Simulation summary

DFT-r2SCAN run on Ti2AgSi2 (C2/m) finished: density = 5.52 g/cm^3, cohesive energy Ec = 4.71 eV per atom, total density of states (TDOS) at EF = 0.581 per eV per atom